Compound & Symmetry & System & Functional & Result \\
\hline
Ca$_2$O$_6$SnTi & Pmm2 & - & MACE-MPA-0 (machine-learned potential) & wavenumber of the lowest-lying optical phonon at the Brillouin zone centre (negative if imaginary) 55.00 cm-1 \\
BeCd$_2$S$_2$Se & Imm2 & - & PET-OMAD-S (machine-learned potential) & wavenumber of the lowest-lying optical phonon at the Brillouin zone centre (negative if imaginary) 47.25 cm-1 \\
CuPt-ordered As$_2$GaIn & - & - & MACE-MPA-0 (machine-learned potential) & wavenumber of the lowest-lying optical phonon at the Brillouin zone centre (negative if imaginary) 48.73 cm-1 \\
Al$_2$N$_5$Sc$_2$Y & Cm & - & PET-OMAD-S+D3(BJ) (machine-learned potential) & wavenumber of the lowest-lying optical phonon at the Brillouin zone centre (negative if imaginary) 73.27 cm-1 \\
GeInZn & F-43m & - & DFT (LDA) & wavenumber of the lowest-lying optical phonon at the Brillouin zone centre (negative if imaginary) 95.30 cm-1 \\
CNRuW & P3m1 & - & SevenNet-l3i5 (machine-learned potential) & wavenumber of the lowest-lying optical phonon at the Brillouin zone centre (negative if imaginary) -35.92 cm-1 \\
1T-Se$_2$Sn & - & -1.5% biaxial strain parallel to (0001) & SevenNet-0+D3(BJ) (machine-learned potential) & wavenumber of the lowest-lying optical phonon at the Brillouin zone centre (negative if imaginary) 118.7 cm-1 \\
Mg$_2$STe & P6$_3$mc & - & PET-OMat-S (machine-learned potential) & wavenumber of the lowest-lying optical phonon at the Brillouin zone centre (negative if imaginary) 24.64 cm-1 \\
CuGaSSe & Cc & -0.75% biaxial strain in the (001) plane & PET-OMat-S (machine-learned potential) & wavenumber of the lowest-lying optical phonon at the Brillouin zone centre (negative if imaginary) 67.16 cm-1 \\
Ga3AlAs4 & I-42m & +3% uniaxial strain along [100] & PBEsol+D3 & wavenumber of the lowest-lying optical phonon at the Brillouin zone centre (negative if imaginary) 74.05 cm-1 \\
AlTc$_2$ & I4/mmm & - & PET-OMAD-S (machine-learned potential) & wavenumber of the lowest-lying optical phonon at the Brillouin zone centre (negative if imaginary) 261.0 cm-1 \\
LiNaNb$_2$O$_6$ & R3 & under 6 GPa & DFT-PBEsol & wavenumber of the lowest-lying optical phonon at the Brillouin zone centre (negative if imaginary) 133.4 cm-1; mean high-frequency relative permittivity 5.506; static refractive index n(0) averaged over directions 2.347; optical birefringence (extraordinary minus ordinary) -0.035 \\
Ba2F2ClI & P4mm & -1% uniaxial strain along [110] & DFT-PBEsol & wavenumber of the lowest-lying optical phonon at the Brillouin zone centre (negative if imaginary) 60.78 cm-1; mean high-frequency relative permittivity 3.369 \\
BaFe$_2$O$_6$Ti & P4/mmm & - & PET-OMat-S (machine-learned potential) & wavenumber of the lowest-lying optical phonon at the Brillouin zone centre (negative if imaginary) -328.8 cm-1 \\
Ba$_2$CdHgO$_4$ & P4/mmm & - & SevenNet-l3i5 (machine-learned potential) & wavenumber of the lowest-lying optical phonon at the Brillouin zone centre (negative if imaginary) 21.14 cm-1 \\
BaLiAgGeSe4 & I-4 & +3% uniaxial strain along [001] & DFT (r2SCAN) & wavenumber of the lowest-lying optical phonon at the Brillouin zone centre (negative if imaginary) 37.27 cm-1 \\
omega-Ti & - & - & DFT-PBE & wavenumber of the lowest-lying optical phonon at the Brillouin zone centre (negative if imaginary) 136.0 cm-1 \\
GeSe$_4$Sn & - & 2D slab, under an in-plane biaxial strain of -1.2% & PET-OMAD-S (machine-learned potential) & wavenumber of the lowest-lying optical phonon at the Brillouin zone centre (negative if imaginary) 63.33 cm-1 \\
O$_2$Si & I4$_1$/amd & uniaxially strained by -1.6% along [100] & BKS (force field) & wavenumber of the lowest-lying optical phonon at the Brillouin zone centre (negative if imaginary) 389.9 cm-1 \\
InN$_2$Sc & R-3m & +1% biaxial strain parallel to (0001) & MACE-MPA-0 (machine-learned potential) & wavenumber of the lowest-lying optical phonon at the Brillouin zone centre (negative if imaginary) 86.47 cm-1 \\
BN & P-6m2 & - & GFN1-xTB (tight binding) & wavenumber of the lowest-lying optical phonon at the Brillouin zone centre (negative if imaginary) 10.76 cm-1 \\
AsBrCd$_2$ & P3m1 & - & DFT-PBE & wavenumber of the lowest-lying optical phonon at the Brillouin zone centre (negative if imaginary) 31.12 cm-1 \\
ScAlN2 & P4/mmm & -1% biaxial strain in the (001) plane & DFT-PBE & wavenumber of the lowest-lying optical phonon at the Brillouin zone centre (negative if imaginary) 49.58 cm-1 \\
2H-GaSb & - & [0001] axis strained by -1.5%, remaining dimensions unchanged & MACE-MPA-0+D3(BJ) (machine-learned potential) & wavenumber of the lowest-lying optical phonon at the Brillouin zone centre (negative if imaginary) 43.76 cm-1 \\